* SrAl2C2 (I4/mmm): DFT (r2SCAN) volumetric mass density 3.79 g/cm3, energy above the lowest-energy combination of other phases 33 meV atom⁻¹, cohesive energy Ec 5.03 eV per atom
* Na2Si2Se5 (Cmcm): hybrid DFT (HSE06) calculated VBM–CBM gap 3.5 eV
* Sm3AlO6 (R-3), (10-11) surface plane: band alignment in G0W0 (on r²SCAN's bands) (remark: 4f levels left out) G0W0 ionization potential of the most stable surface 6.25 eV, one-shot GW electron affinity at the most stable facet -0.27 eV
* Mo2C (Pbcn): DFT (r2SCAN) ΔHf -0.1 eV per atom [observed: formation enthalpy -52.3 kJ/mol (orthorhombic, 298 K)]